Calculations on Cu5Si (pentacopper silicide) in Cm with DFT (r2SCAN) yield a mean density of states in a window of roughly ±0.4 eV centred on EF of 0.287 states/eV per atom.

Calculations on Co3Ir3La2Rh4 in Imm2 with DFT (r2SCAN) yield a mean density of states in a window of roughly ±0.4 eV centred on EF of 1.088 states/eV per atom, a spin polarization near EF of -27.85 % and a largest on-site spin moment of 1.905 μ_B.

With GAM, we obtain for a neutral Sn vacancy in U2Ir2Sn in P4/mbm (30-atom cell) a mean density of states in a window of roughly ±0.4 eV centred on EF of 2.099 states/eV per atom, a spin polarization near EF of 67.86 %, a cell spin magnetic moment of 24.64 μ_B and a largest on-site spin moment of 2.136 μ_B.

With DFT (r2SCAN), we obtain for Al3CoCu3Ir2 in Fmm2 a mean density of states in a window of roughly ±0.4 eV centred on EF of 0.417 states/eV per atom and a mixing energy relative to CoCuAl and IrCuAl in the I4mm structure of 2.793 meV atom⁻¹.

Calculations on a Cd atom occupying a Ga lattice site in Au6Ba2GaZn in R-3m (1 in every 4 substituted) with BEEF-vdW yield a mean density of states in a window of roughly ±0.4 eV centred on EF of 0.399 states/eV per atom.

Calculations on Co2IrRh3Ru4 in C2 with DFT (PBEsol) yield a mean density of states in a window of roughly ±0.4 eV centred on EF of 1.141 states/eV per atom, a spin polarization near EF of -2.04 %, a largest on-site spin moment of 0.950 μ_B and a mixing energy relative to Ru2Rh2Co and Ru2Ir2Co in the Immm structure of -2.925 meV atom⁻¹.

Calculations on a Ni atom occupying a Co lattice site in Co4FeHf in F-43m (1 in every 16 substituted) with DFT (PBEsol) yield a mean density of states in a window of roughly ±0.4 eV centred on EF of 1.209 states/eV per atom, a spin polarization near EF of -60.01 %, a cell spin magnetic moment of 28.89 μ_B and a largest on-site spin moment of 2.775 μ_B.

Calculations on Ti7RhAl4C4 in P-3m1 (middle pair) with DFT (r2SCAN) yield a mean density of states in a window of roughly ±0.4 eV centred on EF of 0.439 states/eV per atom and a pair interaction energy (negative = attractive) of -0.453 eV.

Calculations on RuNi2Al3 in P-3m1 with DFT (PBEsol) yield a mean density of states in a window of roughly ±0.4 eV centred on EF of 0.512 states/eV per atom.

Calculations on C6MoNb5 in P-62m with DFT (PBEsol) yield a mean density of states in a window of roughly ±0.4 eV centred on EF of 0.710 states/eV per atom, a Hill-averaged shear modulus GH of 124.3 GPa, an aggregate Young's modulus Y (VRH) of 327.6 GPa, a maximum zone-centre vibrational frequency of the computational cell of 697.9 1/cm, a mixing energy relative to MoC and NbC in the P-6m2 structure of 8.058 meV atom⁻¹ and a ν (Hill average) of 0.318.

With hybrid DFT (HSE06), we obtain for a neutral Si antisite on the C site (site 4 of 6) in ordered Ge2.5Si1.5C3 in P1 (28-atom simulation cell) a mean density of states in a window of roughly ±0.4 eV centred on EF of 0.070 states/eV per atom.

With vdW-DF-C09, we obtain for CoNi2Sb in P4/mmm a mean density of states in a window of roughly ±0.4 eV centred on EF of 0.952 states/eV per atom.

With DFT (PBEsol), we obtain for SrCd2SbBi in Cm a mean density of states in a window of roughly ±0.4 eV centred on EF of 0.071 states/eV per atom.

Calculations on the neutral In self-interstitial in AgIn5La in P4/mmm (28-atom simulation cell) with vdW-DF-cx yield a mean density of states in a window of roughly ±0.4 eV centred on EF of 0.446 states/eV per atom.

With DFT (PBEsol), we obtain for luzonite (AsCu3S4) a mean density of states in a window of roughly ±0.4 eV centred on EF of 0.280 states/eV per atom.

Calculations on a F atom occupying an O lattice site in LaTiO3 (lanthanum titanium trioxide) in R-3c (1 in every 18 substituted) with DFT (LDA) yield a mean density of states in a window of roughly ±0.4 eV centred on EF of 0.524 states/eV per atom.

Calculations on a neutral Ni antisite on the Au site in Au2CuNi3Sn6 in P-31m (36-atom simulation cell) with vdW-DF-C09 yield a mean density of states in a window of roughly ±0.4 eV centred on EF of 0.454 states/eV per atom.

Calculations on InPtZr in F-43m with PBEsol+SOC yield a mean density of states in a window of roughly ±0.4 eV centred on EF of 1.168 states/eV per atom.

With MVS, we obtain for InAlS2 in I4/mcm a mean density of states in a window of roughly ±0.4 eV centred on EF of 0.013 states/eV per atom.

Calculations on a Nb atom occupying a Zr lattice site in In3Ir2TiZr2 in Amm2 (1 in every 6 substituted) with vdW-DF3-opt2 yield a mean density of states in a window of roughly ±0.4 eV centred on EF of 0.541 states/eV per atom.

With revTPSS, we obtain for a P atom occupying a Te lattice site (next to 3 Ge and 3 Te) in GeSb2Te4 (GST124) in R-3m (1 in every 16 substituted) a mean density of states in a window of roughly ±0.4 eV centred on EF of 0.457 states/eV per atom.

With hybrid DFT (HSE06), we obtain for a Sb atom occupying a Ge lattice site in Ge3Zr5 in P6_3/mcm (1 in every 12 substituted) a mean density of states in a window of roughly ±0.4 eV centred on EF of 0.403 states/eV per atom.

Calculations on a Zn atom occupying a Pt lattice site in Fe2PdPt in P2/m (1 in every 8 substituted) with DFT (PBEsol) yield a mean density of states in a window of roughly ±0.4 eV centred on EF of 0.743 states/eV per atom, a spin polarization near EF of -46.31 %, a cell spin magnetic moment of 50.65 μ_B and a largest on-site spin moment of 2.896 μ_B.

Calculations on AuMg3 in P6_3cm with TM yield a mean density of states in a window of roughly ±0.4 eV centred on EF of 0.314 states/eV per atom.